NaLiSe2 (space group P3m1) by DFT (PBEsol) -> density 3.549 g/cm³, mean distance to the nearest neighbour 2.654 Å, lattice constant a 4.422 Å, lattice constant c 10.38 Å, mean distance from the Se site to its first shell of neighbours 2.458 Å
Ge3Si3N8 (space group C2), -1.2% biaxial strain in the (010) plane by DFT (PBE) -> lattice constant a 9.322 Å, lattice constant b 6.770 Å, lattice constant c 6.541 Å, density 4.667 g/cm³, mean distance to the nearest neighbour 1.766 Å, shortest distance from Ge to its first shell of neighbours 1.842 Å
Au2Co7Sn3 (space group P3m1) by PET-OMat-S (machine-learned potential) (remark: without LO-TO splitting) -> highest zone-center phonon 250 cm-1
Ba2RuSnO6 (space group P4/mmm), (001) plane strained biaxially by -1% by MACE-MPA-0 (machine-learned potential) -> energy relative to the unstrained cell 2.272 meV/atom, mean in-plane stress, positive in tension -2.649 GPa
Cs2PbF6 (space group Fm-3m) by DFT (PBE) -> static dielectric constant 8.4
NiHgZn2 (space group P4/mmm) by revTPSS (remark: doubtful) -> mean Fermi velocity 7.027 10⁵ m/s
In2Al2GaP5 (space group C2) by HSE06@PBE -> calculated smallest direct gap 2.672 eV
W2CrMoO12 (space group Imm2), pressurized to 16 GPa by PET-MAD-S 1.6 (machine-learned potential) -> volume 12.3 Å³/atom
BaSrF4 (space group P4/nmm) by PET-MAD-S 1.6 (machine-learned potential) -> shear modulus (Hill average) 31.14 GPa, Young's modulus (Hill average) 80.80 GPa, elastic constant C11 104.6 GPa, elastic constant C12 45.36 GPa, elastic constant C13 46.41 GPa, elastic constant C33 113.2 GPa
ZrSn4S8Se2 (space group P3m1) by PBE+D3(BJ) -> hole mass (harmonic mean over directions) 0.580 m_e
MnP-type NiSi (space group Pnma), -1.2% biaxial strain in the (001) plane by DFT (PBEsol) -> longest distance from Ni to its first shell of neighbours 2.672 Å, strain normal to the (001) plane 1.394 %
CuScO2 (space group R3m) by DFT (PBEsol) -> density 4.739 g/cm³, mean distance to the nearest neighbour 1.974 Å, lattice constant a 3.430 Å, lattice constant c 14.49 Å, mean distance from the Sc site to its 4 nearest neighbours 2.013 Å